CsCrBr3 (space group No. 15)
functional: r2SCAN+U+rVV10
minimum Cr–Br interatomic distance: 2.56 Å
minimum Cs–Br interatomic distance: 3.74 Å